Relaxed structures from a DFT study of Al on Si's site next to a vacancy of O in SiO2 (P3221)

They can include metastable forms and reference structures, such as a clean host or a free molecule. Learned potentials proposed many of the starting structures, and made any amorphous part.

A periodic cell (AlO95Si47, charge -1), relaxed in HSE06:
143
Lattice="-12.2981 4.2602 0 -2.4596 -12.7805 0 7.3788 4.2602 10.8321" pbc="T T T"
Si -6.061 -10.525 0.016
Si -8.504 -6.282 0.011
Si -11.001 -2.002 0.004
Si -6.077 -2.01 0.009
Si -1.168 -1.992 0.011
O -11.846 -6.076 0.56
O -7.02 -6.024 0.593
O -2.143 -6.035 0.611
O -12.005 2.491 0.638
O -7.087 2.497 0.648
O -4.613 -10.305 0.656
O -4.629 -1.757 0.662
O -9.547 -1.749 0.65
O -2.166 -11.205 1.106
O -9.419 -6.793 1.23
O -4.586 -6.759 1.177
O -11.997 -2.493 1.172
O -7.091 -2.497 1.164
O -2.168 -2.46 1.187
O -9.543 1.755 1.154
O -4.625 1.776 1.168
Si -3.552 -10.851 1.765
Si -10.94 -6.548 1.755
Si -6.054 -6.516 1.786
Si -1.163 -6.512 1.797
Si -8.545 -2.247 1.809
Si -3.627 -2.247 1.826
Si -10.992 2.015 1.796
Si -6.078 2.025 1.808
O -11.457 -7.924 2.441
O -6.586 -7.886 2.438
O -1.7 -7.857 2.481
O -9.059 -3.62 2.465
O -4.14 -3.637 2.452
O 0.783 -3.618 2.458
O -6.587 0.645 2.465
O -1.719 0.603 2.46
O -3.485 -9.711 2.931
O -6.012 -5.391 2.943
O -1.111 -5.36 2.925
O 1.377 -1.123 2.948
O -10.887 -5.448 2.952
O -8.466 -1.114 2.952
O -3.581 -1.147 3.001
O -6 3.149 2.965
Si -7.511 -8.501 3.607
Si -2.622 -8.545 3.61
Si -10.005 -4.283 3.594
Si -5.069 -4.271 3.609
Si -0.166 -4.248 3.595
Si -7.525 0.012 3.611
Si -2.632 -0.003 3.626
Si -9.975 4.28 3.573
O -10.997 -3.167 4.206
O 1.389 1.157 4.226
O -3.591 -7.452 4.308
O -8.416 -7.355 4.279
O -5.999 -3.141 4.277
O -1.097 -3.119 4.261
O -8.454 1.148 4.268
O -3.57 1.129 4.277
O -4.126 -4.921 4.739
O 0.754 -4.911 4.741
O -1.67 -9.138 4.774
O -9.071 -4.864 4.778
O -6.596 -0.635 4.755
O -1.706 -0.631 4.793
O -4.107 3.644 4.75
O -9.08 3.652 4.761
Si -3.645 -6.292 5.433
Si 1.265 -6.305 5.36
Si -8.527 -6.232 5.431
Si -6.079 -2.005 5.423
Si -1.188 -2.013 5.432
Si -8.542 2.288 5.407
Si -3.623 2.264 5.418
Si 1.304 2.255 5.399
O -9.552 -1.845 5.944
O -7.09 2.58 6.034
O -2.178 -6.053 6.057
O -7.096 -5.954 6.105
O -4.629 -1.751 6.063
O 0.268 -1.773 6.075
O -2.17 2.476 6.075
O 2.751 2.492 6.064
O 0.287 -6.775 6.552
O -4.653 -6.693 6.624
O -7.098 -2.482 6.578
O -2.194 -2.531 6.579
O 2.75 -2.476 6.562
O 0.295 1.745 6.552
O -4.645 1.801 6.571
O -7.084 6.029 6.573
Si -1.16 -6.525 7.213
Si -3.645 -2.264 7.241
Si 1.299 -2.254 7.218
Si -8.579 -2.241 7.166
Si -6.106 2.046 7.199
Si -1.148 1.989 7.223
Si 3.762 2.007 7.22
Si -6.096 -6.411 7.295
O -6.68 0.677 7.784
O -1.662 -7.898 7.881
O 3.23 -7.864 7.872
O -4.209 -3.597 7.913
O 0.802 -3.635 7.872
O -1.64 0.62 7.903
O 3.251 0.632 7.88
O -4.151 4.967 7.916
O 3.697 -5.302 8.228
O -1.063 -5.397 8.359
O -6.066 -5.293 8.445
O -3.532 -1.107 8.356
O 1.372 -1.126 8.367
O -1.067 3.122 8.366
O 3.833 3.136 8.37
O -6.008 3.157 8.364
Si 2.305 -8.507 9.025
Si -0.133 -4.266 9.025
Si -7.555 -0.035 8.952
Si -2.596 -0.008 9.047
Si 2.32 -0.009 9.031
Si -5.08 4.284 9.039
Si -0.143 4.257 9.031
Si -5.177 -4.094 9.169
O 1.359 -7.391 9.688
O 3.835 -3.161 9.674
O -1.07 -3.131 9.671
O -3.523 1.144 9.681
O 1.389 1.123 9.693
O -6.045 5.382 9.712
O -1.079 5.379 9.689
O -6.607 -0.798 9.939
O -4.13 -4.892 10.169
O 0.795 -4.892 10.185
O 3.251 -0.655 10.173
O -1.672 -0.647 10.204
O -4.147 3.632 10.183
O 0.791 3.623 10.182
O 5.702 3.637 10.171
Al -5.987 -2.236 10.663
Si 3.778 -2.037 10.815
Si -1.164 6.53 10.821

A periodic cell (AlO95Si47, charge +1), relaxed in HSE06:
143
Lattice="-12.2981 4.2602 0 -2.4596 -12.7805 0 7.3788 4.2602 10.8321" pbc="T T T"
Si -13.416 -6.255 -0.001
Si -10.95 -1.993 -0.001
Si -1.115 -2.01 0.047
Si -8.512 2.232 0.019
O -2.157 -6.151 0.416
O -4.617 -10.283 0.619
O -11.949 -6.066 0.62
O -7.049 -6.034 0.602
O -4.464 -1.924 0.59
O -9.488 -1.781 0.638
O -11.98 2.716 0.568
O -7.098 2.481 0.73
O -9.49 -6.821 1.127
O -4.597 -6.747 1.15
O -2.142 -10.982 1.156
O -6.975 -2.451 1.16
O -11.996 -2.375 1.172
O -9.576 1.763 1.153
O -4.614 1.786 1.164
O -1.942 -2.645 1.486
Si -1.209 -6.467 1.676
Si -11.001 2.151 1.739
Si -3.595 -10.709 1.788
Si -10.938 -6.561 1.77
Si -6.06 -6.505 1.782
Si -8.455 -2.265 1.783
Si -3.615 -2.243 1.901
Si -6.05 2.009 1.861
O 0.5 -3.425 2.268
O -8.919 -3.686 2.383
O -11.468 -7.918 2.453
O -6.569 -7.862 2.475
O -1.656 -7.757 2.502
O -6.507 0.619 2.543
O -1.631 0.71 2.498
O -1.389 -5.154 2.637
O -4.053 -3.6 2.599
Si -1.022 -3.62 2.705
O -3.535 -9.547 2.898
O -10.856 -5.419 2.892
O -5.997 -5.342 2.899
O -8.41 -1.145 2.944
O 1.363 -1.069 2.949
O -3.51 -1.018 2.906
O -5.97 3.148 2.998
Si -9.954 -4.238 3.493
Si -7.522 -8.465 3.63
Si -2.618 -8.435 3.606
Si -7.504 -0.015 3.647
Si -2.605 0.124 3.633
Si -9.966 4.3 3.617
Si -5.115 -4.248 3.659
O -10.903 -3.054 4.004
O -1.381 -2.992 4.108
O -8.472 -7.309 4.229
O -6.048 -3.078 4.235
O -8.466 1.139 4.231
O 1.403 1.192 4.237
O -3.578 -7.33 4.267
O -3.561 1.242 4.262
O -1.707 -9.101 4.754
O -9.129 -4.818 4.772
O -1.721 -0.532 4.812
O -9.08 3.632 4.781
O -4.157 3.721 4.829
O -4.261 -4.88 4.856
O -6.663 -0.646 4.874
Si -8.583 -6.203 5.397
Si -1.243 -1.964 5.37
Si -8.561 2.241 5.406
Si 1.273 2.303 5.399
Si -3.709 -6.263 5.467
Si -6.081 -2.027 5.465
Si -3.645 2.332 5.459
Al 1.465 -6.684 5.554
O 0.269 -1.899 5.897
O -4.595 -1.769 6.032
O -2.293 -5.964 6.143
O -7.142 -5.942 6.065
O -7.129 2.493 6.093
O -2.2 2.552 6.129
O 2.716 2.572 6.061
O -9.373 -1.902 6.17
O 2.708 -2.555 6.525
O 0.261 1.769 6.535
O -7.127 6.052 6.548
O -4.727 -6.821 6.584
O 0.163 -6.661 6.566
O -2.168 -2.497 6.565
O -4.66 1.793 6.589
O -6.947 -2.637 6.682
Si 1.24 -2.311 7.13
Si -6.162 -6.488 7.223
Si -3.623 -2.264 7.224
Si -6.117 1.992 7.242
Si -1.168 2 7.242
Si 3.716 2.011 7.193
Si -1.251 -6.49 7.253
Si -8.407 -2.407 7.333
O 0.725 -3.68 7.797
O 3.197 0.614 7.796
O -1.732 -7.905 7.853
O -4.132 -3.645 7.87
O -6.62 0.601 7.872
O -1.694 0.609 7.858
O -4.298 4.947 7.869
O -8.957 -3.779 8.021
O 1.286 -1.134 8.238
O -6.027 -5.39 8.395
O -3.551 -1.146 8.382
O -6.049 3.097 8.424
O 3.787 3.106 8.38
O 3.959 -5.567 8.498
O -1.163 -5.413 8.453
O -1.035 3.053 8.457
Si 2.263 -0.054 8.927
Si -5.06 -4.27 9.029
Si -0.173 -4.273 9.003
Si -7.5 -0.063 9.049
Si -2.612 -0.011 9.032
Si 2.253 -8.572 9.088
Si -5.097 4.224 9.052
Si -0.097 4.213 9.06
O 3.728 -3.267 9.628
O -1.07 -3.095 9.621
O 1.358 -7.379 9.67
O -5.989 -3.132 9.689
O -3.545 1.117 9.704
O 1.384 1.083 9.654
O -6.031 5.301 9.849
O -1.033 5.314 9.764
O 3.2 -0.732 10.049
O -4.061 3.638 10.134
O -4.118 -4.932 10.164
O 0.785 -4.873 10.157
O -6.515 -0.583 10.218
O -1.67 -0.625 10.188
O 0.944 3.613 10.15
O 5.436 3.499 10.373
Si 3.712 -2.096 10.725
Si 1.297 -6.244 10.822
Si -1.132 -2.009 10.804
Si 1.398 2.213 10.795

A periodic cell (AlO95Si47, net moment 1 μB), relaxed in HSE06:
143
Lattice="-12.2981 4.2602 0 -2.4596 -12.7805 0 7.3788 4.2602 10.8321" pbc="T T T"
Si -13.408 -6.246 0.009
Si -10.943 -2.015 0.005
Si -1.109 -2.004 0.034
Si -8.486 2.228 0.011
O -2.158 -6.195 0.407
O -4.603 -10.292 0.62
O -7.051 -6.045 0.628
O -4.465 -1.937 0.609
O -9.481 -1.813 0.638
O -11.973 2.733 0.553
O -11.957 -6.005 0.654
O -7.079 2.479 0.737
O -4.599 -6.781 1.146
O -9.565 1.765 1.132
O -2.131 -10.983 1.166
O -9.508 -6.787 1.155
O -6.981 -2.488 1.168
O -12.001 -2.387 1.166
O -4.594 1.796 1.189
O -1.93 -2.636 1.473
Si -1.21 -6.479 1.677
Si -10.991 2.151 1.716
Si -3.586 -10.713 1.793
Si -10.948 -6.501 1.814
Si -6.05 -6.518 1.797
Si -8.461 -2.287 1.803
Si -3.591 -2.252 1.905
Si -6.036 2.01 1.874
O 0.512 -3.433 2.219
O -8.935 -3.679 2.438
O -11.486 -7.88 2.457
O -6.567 -7.869 2.497
O -1.659 -7.764 2.51
O -6.488 0.619 2.548
O -1.621 0.705 2.503
O -1.412 -5.151 2.607
O -4.025 -3.608 2.611
Si -0.986 -3.637 2.712
O -3.534 -9.551 2.903
O -5.951 -5.36 2.914
O -8.398 -1.125 2.917
O 1.379 -1.08 2.933
O -3.499 -1.022 2.909
O -10.861 -5.388 2.952
O -5.971 3.149 3.012
Si -2.61 -8.444 3.619
Si -9.988 -4.175 3.588
Si -7.498 -0.015 3.645
Si -2.596 0.118 3.637
Si -9.971 4.3 3.611
Si -7.524 -8.467 3.652
Si -5.076 -4.262 3.678
O -10.929 -3.01 4.058
O -1.375 -2.962 4.082
O -6.02 -3.101 4.247
O -8.438 1.156 4.226
O 1.367 1.163 4.238
O -8.47 -7.32 4.259
O -3.573 -7.347 4.288
O -3.551 1.24 4.263
O -1.706 -9.127 4.759
O -9.093 -4.819 4.789
O -1.72 -0.53 4.825
O -9.075 3.635 4.77
O -4.153 3.711 4.843
O -4.207 -4.889 4.869
O -6.646 -0.656 4.856
Al 1.309 -6.089 5.345
Si -8.57 -6.192 5.415
Si -1.235 -1.969 5.367
Si -8.556 2.247 5.404
Si 1.276 2.28 5.4
Si -3.654 -6.273 5.491
Si -6.103 -2.042 5.471
Si -3.642 2.321 5.468
O 0.265 -1.877 5.914
O 2.726 2.502 6.046
O -7.112 -5.962 6.07
O -2.225 -6.016 6.143
O -9.401 -1.839 6.073
O -4.62 -1.773 6.054
O -7.125 2.506 6.096
O -2.2 2.544 6.144
O -2.178 -2.51 6.545
O 2.718 -2.536 6.53
O 0.262 1.756 6.542
O -4.687 -6.806 6.61
O 0.281 -6.729 6.604
O -4.662 1.773 6.588
O -7.101 6.056 6.578
O -6.998 -2.641 6.662
Si 1.246 -2.312 7.132
Si -6.134 -6.492 7.232
Si -1.138 -6.531 7.236
Si -8.503 -2.383 7.237
Si -3.625 -2.275 7.218
Si -6.119 1.987 7.242
Si 3.729 2.004 7.197
Si -1.16 1.997 7.252
O 0.73 -3.655 7.836
O 3.232 0.601 7.816
O -1.682 -7.928 7.863
O -4.129 -3.657 7.863
O -6.634 0.6 7.867
O -1.692 0.608 7.867
O -4.262 4.936 7.877
O -9.002 -3.757 7.976
O 1.296 -1.126 8.235
O 3.918 -5.571 8.448
O -6.017 -5.397 8.412
O -1.134 -5.437 8.446
O -3.534 -1.165 8.384
O -6.029 3.093 8.421
O 3.761 3.095 8.385
O -1.018 3.054 8.46
Si 2.279 -0.06 8.933
Si -5.043 -4.277 9.035
Si -0.17 -4.291 9.015
Si -7.534 -0.09 9.017
Si -2.602 -0.028 9.038
Si 2.238 -8.564 9.05
Si -5.074 4.215 9.053
Si -0.064 4.209 9.058
O 3.709 -3.283 9.612
O 1.345 -7.399 9.696
O -5.948 -3.137 9.717
O -1.081 -3.133 9.667
O -3.544 1.09 9.712
O 1.399 1.076 9.662
O -1.004 5.311 9.759
O -6.004 5.29 9.853
O 3.2 -0.751 10.064
O -4.04 3.616 10.129
O -4.083 -4.935 10.155
O 0.797 -4.879 10.172
O -6.546 -0.607 10.192
O -1.649 -0.641 10.182
O 0.943 3.597 10.175
O 5.451 3.494 10.324
Si 3.709 -2.125 10.721
Si 1.307 -6.252 10.829
Si -1.135 -2.023 10.827
Si 1.398 2.196 10.815

A periodic cell (AlO95Si47, charge +1), relaxed in HSE06:
143
Lattice="-12.2981 4.2602 0 -2.4596 -12.7805 0 7.3788 4.2602 10.8321" pbc="T T T"
Si -6.097 -10.536 0.004
Si -8.536 -6.26 0.018
Si -8.531 2.176 0.09
O -7.078 -6.004 0.645
O -2.233 -6.004 0.633
O -4.661 -1.798 0.628
O -12.031 2.475 0.621
O -4.66 -10.297 0.67
O -9.591 -1.738 0.706
O -7.103 2.455 0.722
O -11.86 -5.756 0.82
Al -13.486 -5.282 0.795
O -4.642 -6.77 1.132
O -12.056 -2.578 1.054
O -2.199 -2.555 1.104
O -7.127 -2.516 1.136
O -9.5 -6.807 1.184
O -9.601 1.682 1.158
O -4.638 1.714 1.154
O -2.173 -10.834 1.323
Si -1.19 -6.56 1.708
Si -3.667 -10.774 1.849
Si -6.086 -6.529 1.8
Si -8.56 -2.278 1.826
Si -3.643 -2.29 1.776
Si -11.063 1.96 1.8
Si -10.932 -6.506 1.868
Si -6.058 1.951 1.854
O -1.67 -8.122 2.171
O -11.549 -7.914 2.382
O -6.605 -7.912 2.436
O 0.684 -3.685 2.412
O -9.076 -3.665 2.455
O -4.15 -3.658 2.459
O -6.584 0.57 2.479
O -1.689 0.603 2.465
O -3.559 -1.164 2.925
O 1.352 -1.178 2.943
O -3.703 -9.629 3.024
O -1.065 -5.58 2.975
O -5.996 -5.433 2.984
O -8.465 -1.175 2.998
O -5.98 3.078 2.997
O -10.772 -5.547 3.168
Si -2.609 -8.577 3.518
Si -7.515 -8.54 3.61
Si -0.173 -4.364 3.596
Si -5.083 -4.274 3.62
Si -7.535 -0.029 3.637
Si -2.623 -0.047 3.602
Si -10.004 4.245 3.554
Si -9.904 -4.302 3.685
O -3.337 -7.263 4.068
O 1.366 1.114 4.23
O -8.453 -7.404 4.258
O -1.134 -3.262 4.27
O -10.867 -3.187 4.332
O -6.019 -3.147 4.285
O -8.462 1.127 4.255
O -3.545 1.085 4.279
O -1.609 -9.149 4.629
O 0.819 -4.94 4.723
O -1.69 -0.724 4.733
O -9.066 3.632 4.711
O -4.15 -4.89 4.797
O -8.893 -4.846 4.819
O -6.61 -0.644 4.803
O -4.097 3.627 4.757
Si -3.543 -6.277 5.327
Si -8.506 -6.287 5.415
Si 1.352 -6.28 5.439
Si -1.154 -2.09 5.383
Si -6.09 -2.02 5.437
Si -3.617 2.232 5.409
Si -8.535 2.277 5.387
Si 1.337 2.262 5.355
O -4.614 -1.778 6.046
O 0.299 -1.844 6.016
O 2.781 2.51 6.013
O -7.078 2.574 6.006
O -7.032 -6.118 6.054
O -2.152 -6.006 6.077
O -9.507 -1.737 6.1
O -2.17 2.472 6.069
O -4.557 -6.937 6.418
O 0.318 1.851 6.529
O 0.326 -6.726 6.603
O -7.049 -2.5 6.64
O -2.156 -2.545 6.576
O 2.771 -2.474 6.561
O -4.644 1.764 6.557
O -7.068 6.033 6.569
Si -5.997 -6.721 7.096
Si -1.128 -6.493 7.232
Si 1.315 -2.259 7.204
Si -3.575 -2.155 7.193
Si -6.109 2.022 7.171
Si -1.126 2.028 7.209
Si 3.765 2.02 7.195
Si -8.512 -2.23 7.273
O -6.699 0.653 7.752
O -4.07 4.764 7.849
O -1.647 -7.869 7.882
O -9.025 -3.622 7.898
O 0.813 -3.63 7.89
O -1.557 0.635 7.889
O 3.232 0.653 7.854
O -4.135 -3.504 7.962
O -5.786 -5.563 8.271
O 1.35 -1.101 8.326
O -3.498 -1.045 8.327
O 3.828 3.152 8.34
O 3.864 -5.396 8.449
O -1.115 -5.35 8.372
O -6.02 3.107 8.369
O -1.082 3.17 8.353
Si -4.667 -4.649 8.833
Si 2.299 -8.508 9.02
Si -0.143 -4.237 9.035
Si -2.537 0.045 9.024
Si 2.268 0.041 8.994
Si -7.556 0.101 9.009
Si -5.076 4.232 9.009
Si -0.135 4.28 9.019
O 3.737 -3.01 9.564
O -3.467 1.215 9.609
O 1.316 1.187 9.612
O -5.979 5.428 9.592
O -1.074 5.461 9.638
O 1.356 -7.375 9.659
O -1.089 -3.098 9.665
O 0.744 -4.894 10.206
O -1.685 -0.617 10.214
O 3.165 -0.556 10.2
O -6.57 -0.301 10.179
O 5.676 3.629 10.183
O -4.174 3.654 10.215
O 0.741 3.665 10.218
O -4.118 -4.896 10.268
Si 3.688 -1.961 10.783
Si 6.191 2.238 10.798
Si -3.616 2.267 10.808
Si 1.259 2.256 10.818

A periodic cell (AlO95Si47, net moment 1 μB), relaxed in HSE06:
143
Lattice="-12.2981 4.2602 0 -2.4596 -12.7805 0 7.3788 4.2602 10.8321" pbc="T T T"
Si -6.064 -10.529 0.003
Si -8.472 -6.281 0.01
Si -10.993 -1.994 0.013
Si -6.076 -2.004 0.009
Si -1.169 -1.991 0.009
Si -8.532 2.233 0.029
Al -13.393 -6.21 0.072
O -11.775 -6.141 0.528
O -6.994 -6.019 0.595
O -2.134 -6.025 0.602
O -11.998 2.505 0.625
O -4.615 -10.308 0.655
O -4.625 -1.76 0.659
O -9.548 -1.728 0.667
O -7.087 2.495 0.673
O -2.178 -11.141 1.179
O -9.376 -6.823 1.232
O -4.567 -6.753 1.184
O -11.999 -2.511 1.165
O -7.089 -2.49 1.165
O -2.163 -2.459 1.187
O -9.555 1.735 1.164
O -4.622 1.759 1.154
Si -3.608 -10.833 1.81
Si -10.881 -6.587 1.771
Si -6.036 -6.515 1.795
Si -1.164 -6.523 1.789
Si -3.627 -2.252 1.825
Si -8.539 -2.24 1.816
Si -11.011 2.008 1.8
Si -6.061 2.007 1.82
O -11.451 -7.942 2.437
O -6.57 -7.889 2.438
O -1.709 -7.901 2.422
O 0.748 -3.622 2.445
O -9.058 -3.619 2.458
O -4.134 -3.642 2.454
O -6.579 0.631 2.47
O -1.728 0.596 2.47
O -10.881 -5.45 2.923
O -1.111 -5.401 2.946
O 1.371 -1.122 2.942
O -3.535 -9.693 2.963
O -6.001 -5.396 2.959
O -3.585 -1.155 3.005
O -8.461 -1.118 2.971
O -5.975 3.132 2.97
Si -7.494 -8.507 3.605
Si -2.622 -8.535 3.598
Si -10 -4.283 3.585
Si -5.066 -4.263 3.614
Si -0.172 -4.269 3.598
Si -7.521 0.013 3.622
Si -2.641 -0.017 3.639
Si -9.981 4.276 3.577
O -10.997 -3.179 4.207
O 1.392 1.173 4.206
O -8.422 -7.37 4.263
O -3.56 -7.407 4.271
O -5.997 -3.129 4.277
O -1.104 -3.145 4.272
O -3.569 1.123 4.289
O -8.447 1.16 4.266
O 0.775 -4.916 4.729
O -1.665 -9.127 4.755
O -9.071 -4.879 4.764
O -4.132 -4.896 4.767
O -6.596 -0.625 4.776
O -1.7 -0.644 4.792
O -9.092 3.656 4.768
O -4.091 3.65 4.757
Si -8.539 -6.25 5.414
Si -3.626 -6.277 5.42
Si 1.277 -6.31 5.356
Si -6.076 -1.999 5.425
Si -1.167 -2.022 5.427
Si -8.534 2.296 5.407
Si -3.616 2.265 5.424
Si 1.312 2.267 5.387
O -9.537 -1.858 5.941
O 2.76 2.501 6.047
O -7.078 2.609 6.017
O -7.098 -5.981 6.087
O -2.173 -6.037 6.068
O -4.621 -1.751 6.069
O 0.292 -1.783 6.059
O -2.163 2.474 6.081
O 0.306 1.761 6.544
O 0.298 -6.766 6.553
O -4.64 -6.727 6.597
O -7.076 -2.483 6.599
O -2.17 -2.521 6.591
O 2.774 -2.472 6.575
O -4.641 1.809 6.578
O -7.085 6.019 6.566
Si -6.096 -6.487 7.238
Si -1.146 -6.518 7.215
Si -8.57 -2.252 7.164
Si 1.315 -2.253 7.216
Si -3.611 -2.212 7.231
Si -1.133 1.997 7.224
Si 3.76 2.006 7.211
Si -6.108 2.061 7.184
O -6.705 0.685 7.741
O -1.652 -7.89 7.881
O -9.045 -3.618 7.872
O -4.171 -3.561 7.93
O 0.818 -3.638 7.865
O -1.611 0.625 7.915
O 3.24 0.635 7.87
O -4.152 4.925 7.902
O 3.702 -5.321 8.243
O -6.023 -5.352 8.405
O -1.062 -5.388 8.362
O -3.519 -1.086 8.367
O 1.368 -1.124 8.366
O -6.022 3.142 8.378
O -1.061 3.135 8.366
O 3.839 3.133 8.362
Si -7.577 -0.002 8.913
Si 2.31 -8.512 9.017
Si -0.118 -4.261 9.019
Si 2.312 -0.001 9.025
Si -5.09 4.268 9.043
Si -0.132 4.264 9.03
Si -5.051 -4.261 9.069
Si -2.567 0.008 9.059
O 1.37 -7.385 9.67
O 3.833 -3.153 9.676
O -1.055 -3.121 9.662
O 1.383 1.134 9.687
O -3.504 1.151 9.691
O -6.035 5.392 9.7
O -1.071 5.404 9.677
O -6.574 -0.745 9.891
O -4.136 -4.892 10.223
O 0.8 -4.889 10.185
O -1.667 -0.649 10.224
O 3.249 -0.643 10.168
O -4.152 3.635 10.192
O 0.789 3.636 10.193
O 5.709 3.643 10.17
Si 3.781 -2.019 10.814
